compound; symmetry; system; method; remark; energy of Mn²⁺'s emission from r2SCAN+U [eV]
ZnInO(PO4); No. 15; -; r²SCAN+U, scaled to measurement; -; 1.69
Zn4Ta2O9; P-3c1; ion: Mn2+; r²SCAN+U, scaled to measurement; -; 1.69
ilmenite-type MgGeO3; -; -; r²SCAN+U, scaled to measurement; -; 1.82
diopside (CaMgSi2O6); No. 15; -; r²SCAN+U, scaled to measurement; -; 1.80
Ca4Nb2O9 (calcium niobium oxide); No. 14; ion: Mn2+; r²SCAN+U, scaled to measurement; -; 1.68
YMg3(AsO4)(SO4)3; No. 115; -; r²SCAN+U, scaled to measurement; -; 2.60
LiCaCuZrF8; No. 82; -; r²SCAN+U, scaled to measurement; -; 2.54
K4CaF6 (potassium calcium fluoride); No. 167; -; r²SCAN+U, scaled to measurement; -; 1.95
ordered Mg0.8Zn0.2S; No. 87; -; r²SCAN+U, scaled to measurement; -; 1.75
Mg27Te16Se7S4; No. 160; -; r²SCAN+U, scaled to measurement; -; 2.47
ZnBeF4 (zinc beryllium fluoride); No. 62; -; r²SCAN+U, scaled to measurement; -; 2.01
spinel MgGa2O4; -; -; r²SCAN+U, scaled to measurement; -; 2.46
Lu3Mg2GaGe2O12; I41/acd; -; r²SCAN+U, scaled to measurement; -; 1.69
Mg2CdS3 (magnesium cadmium sulfide); No. 164; ion: Mn2+; r²SCAN+U, scaled to measurement; -; 1.88
ordered Na0.5Li1.5CaZrF8; No. 81; -; r²SCAN+U, scaled to measurement; -; 2.41
ilmenite-type ZnGeO3; -; -; r²SCAN+U, scaled to measurement; -; 1.87
ordered Mg0.2Zn0.8S; No. 31; ion: Mn2+; r²SCAN+U, scaled to measurement; -; 1.73
BaCaZnGa2SnO8; No. 7; -; r²SCAN+U, scaled to measurement; relaxed in a mixed state, so perhaps too high; 2.29
Li2Ag3Zn2AlF12; No. 88; -; r²SCAN+U, scaled to measurement; -; 2.09
Mg3Al2Si3O12 garnet; -; -; r²SCAN+U, scaled to measurement; -; 2.13
LiMg4Zn2AlO8; No. 139; -; r²SCAN+U, scaled to measurement; -; 1.60
Ca2LaMg2Si2O8(AsO4); No. 142; -; r²SCAN+U, scaled to measurement; -; 1.66
double perovskite Sr2CdWO6; No. 14; -; r²SCAN+U, scaled to measurement; -; 1.77
SrCaLaTaO6; No. 4; -; r²SCAN+U, scaled to measurement; -; 1.91